Calculated properties

Formula; Space group; Case; Theory; E_f [eV per atom]
Rb2NaPoO6H3; R3, no. 146; nonmagnetic calculation; r²SCAN; -1.24